Simulation summary

With PBEsol ΔSCF on r2SCAN+rVV10 geometries, we obtain for a surface W atom (bonded to H and 10 W, and to C and Ga of the adsorbate; 0.1 Å above the adsorbate-free surface's top heavy atom) beside reacted GaMe3 (split into CH3Ga (on W) and 2 × CH3 (on W)) on bare W(110) (coverage 0.88 per nm²) (remark: its lab check passed, but had no case like this; other products may be lower) a core-level W 4f7/2 binding energy (from the Fermi level, calibrated to one measured line) of 31.35 eV and a core-level W 4f7/2 binding-energy shift (relative to the substrate's own line) of -0.04 eV.